formula; symmetry; theory; hole mass (harmonic mean over directions) [m_e]
BiSbTi4O11; Cm; BEEF-vdW; 2.135
MgSr2O2ClBr; I4mm; PBEsol+D3; 1.605